Computed values

crystal	system	functional	remark	distance from C to its nearest bonded H neighbour [Å]	longest C–H bond length [Å]	r(C-N) [Å]	adsorbate–surface C–Ru bond length [Å]	vertical offset Δz from the highest non-H atom of the pre-adsorption surface [Å]
adsorbate-free Ru(0001)	C atom (bonded to 3 H and N, and to Ru of the surface; one of 2 alike) of intact adsorbed Ta(NMe2)5, coverage 0.99 per nm²	r2SCAN+rVV10	at best metastable, as a reacted form is lower	1.10	1.12	1.46	2.59	2.4